Calculated properties

| Crystal | Symmetry | Functional | Result |
|---|---|---|---|
| NiAs-type TiAs | - | r2SCAN meta-GGA | density 5.78 g/cm³; energy above competing phases 7 meV/atom; cohesive energy 4.83 eV/atom; states at Fermi level 0.80 per eV per atom |
| Na2LiAuTe2 | Ibam | r²SCAN+rVV10 | density 4.95 g/cm³; energy above competing phases 44 meV/atom; cohesive energy 2.95 eV/atom |